Computed values

LiAgHgSiSe3Te (P1) by WC (remark: doubtful: it includes the strain energy of another functional's geometry) -> excess enthalpy over a mechanical mixture of Cm Ag2HgSiSe3Te and Cm Li2HgSiSe3Te -2.936 meV per atom